Computed values

ScAgGe in P-62m, (10-10) surface, 7.9 Å film by DFT (LDA) (remark: doubtful: it includes the strain energy of another functional's geometry) -> surface energy 1.6 J/m2
titanium tungsten phosphide (TiWP<sub>2</sub>) in P-3m1, #164, (10-10) surface, 11.0 Å film by SevenNet-l3i5 (machine-learned potential) -> surface energy 1.3 J/m2
Nb8Ni in I4/mmm, (100) surface, 4.8 Å film by DFT-HSE06 (remark: doubtful: it includes the strain energy of another functional's geometry) -> surface energy 2.6 J/m2
ThP2S6 in P42/m, (100) surface, 13.9 Å film by DFT-r2SCAN -> surface energy 0.3 J/m2
Mg2AuSn in P4/mmm, (110) surface, 6.9 Å film by DFT-PBEsol -> surface energy 0.8 J/m2
Hf2TiN in Immm, (010) surface, 6.1 Å film by r2SCAN+SOC -> surface energy 2.0 J/m2
silver copper fluoride (Ag<sub>2</sub>Cu<sub>3</sub>F<sub>8</sub>) in C2/m, #12, (110) surface, 15.3 Å film by PBEsol+U (remark: doubtful: it includes the strain energy of another functional's geometry) -> surface energy -0.2 J/m2
Ca2LaGa6 in P6/mmm, (10-10) surface, 12.7 Å film by DFT-HSE06 (remark: doubtful: it includes the strain energy of another functional's geometry) -> surface energy 1.2 J/m2